Simulation summary

Within PBEsol, HgBeGeSe4 (I-4, no. 82) (remark: doubtful) is found to have an ε_s of 14. chalcopyrite ZGP (I-42d, no. 122) was studied in PBE0, where its calculated band-gap energy equals 2.6 eV. Experimentally, ZnGeP2 (I-42d) has a band gap of 2.1 eV (chalcopyrite). Ga6N3PAs2 (P31m) was studied in HSE06, where its calculated band-gap energy equals 0.0 eV. Ca3Al2Te6 (R3) (-3% biaxial strain in the (0001) plane) was studied in HSE06, where its calculated minimum direct energy gap equals 1.968 eV. Within PET-OMat-S (machine-learned potential), Ga7N2P2As3 (R3m, no. 160) ((0001) plane strained biaxially by +0.75%) (remark: without LO-TO splitting) is found to have a highest optical phonon frequency at Γ of 558 1/cm. Within SevenNet-0 (machine-learned potential), Cs3TeO4F (P-43m, no. 215) (remark: without LO-TO splitting) is found to have a highest optical phonon frequency at Γ of 756 1/cm. Zr2CN (Pmmn, no. 59) (at the lattice parameters of Nb2CN) was studied in HSE06, where its calculated band-gap energy equals 0.0 eV. Y2ZnO4 (Fd-3m, no. 227) was studied in r2SCAN, where its electron effective mass equals 0.37 m0. Within rVV10, TiHf2Se6 (R-3, no. 148) is found to have a G_VRH of 22.92 GPa, a polycrystalline Young's modulus (Hill) of 56.84 GPa, an elastic stiffness c11 of 109.3 GPa, an elastic stiffness c12 of 24.89 GPa, an elastic stiffness c13 of 12.98 GPa and an elastic stiffness c33 of 43.52 GPa. MgZn4Se3Te2 (Cm) was studied in r2SCAN, where its directionally averaged hole effective mass (harmonic mean) equals 0.311 m0. Cu2AgBr4 (I-4, no. 82) (at the lattice parameters of AgCu2I4) was studied in GFN1-xTB (tight binding) (remark: without LO-TO splitting), where its highest optical phonon frequency at Γ equals 194 1/cm. Al3As2Sb (Pmn21, no. 31) was studied in HSEsol, where its calculated minimum direct energy gap equals 1.267 eV.